First-principles data

formula & space group & system & method & result \\
\hline
Ag$_{3}$NbS$_{4}$ & P-43m & Zn$_\text{Ag}$ center, 1 of 12 replaced & r2SCAN+D3(BJ)-ATM & net spin magnetisation per cell 1 μB; largest atomic spin magnetic moment 0.288 μB \\
Cr3Si-type Nb$_{3}$Pt & - & - & MS-PBEl & near-Fermi-level density of states (DOS, window half-width ≈ 0.4 eV) 1.081 states/eV per atom \\